Simulation summary

Task: estimate the ωB97M-V/SMD//B3LYP-D4 result for the first transition state in the aqueous cleavage of the Si-O bond of SiF-O at a corner of the prism Si6O9, on the edge between its two triangles, whose other corners bear H (a cluster model of SiO2) by HF (3 further explicit waters, etchant at 1 mol/L, associative path; at this point: Si-F forms and H transfer).
Answer: Wiberg bond order between the central Si and the leaving O 0.71, intrinsic atomic orbital (IAO) charge on the Si center 1.98 e, leaving-oxygen IAO charge -1.00 e and Wiberg index of the developing Si···F bond 0.18

Q: What does ωB97M-V/SMD//B3LYP-D4 give for the third transition state in the aqueous cleavage of the Si-O bond of SiF-O at a corner of the prism Si6O9, on the edge between its two triangles, whose other corners bear H (a cluster model of SiO2) by acid hydrolysis with H3O⁺ (3 further explicit waters, etchant at 1 mol/L, associative path; at this point: H transfer)?
A: The Wiberg bond order between the central Si and the leaving O is 0.48, the intrinsic atomic orbital (IAO) charge on the Si center is 1.88 e and the leaving-oxygen IAO charge is -0.91 e.

Q: What does ωB97M-V/SMD//B3LYP-D4 give for the second transition state in the aqueous cleavage of the Si-O bond of Si(CH3)(OH)2-OSiH3 (a cluster model of a low-k organosilicate) by water (helped by F⁻) (3 further explicit waters, etchant at 1 mol/L, associative path; at this point: Si-O breaks and H transfer)?
A: The Wiberg bond order between the central Si and the leaving O is 0.33 and the leaving-oxygen IAO charge is -0.94 e.

Q: What does ωB97M-V/SMD//B3LYP-D4 give for the SiGe cluster model Si(GeH3)3-OH in the intermediate state of its Si–O bond-breaking reaction with F⁻ in water (3 further explicit waters, etchant at 1 mol/L, associative path; at this point: adduct)?
A: The Wiberg bond order between the central Si and the leaving O is 0.67, the intrinsic atomic orbital (IAO) charge on the Si center is 0.89 e, the leaving-oxygen IAO charge is -0.87 e and the bond order (Wiberg) of the new Si–F linkage is 0.37.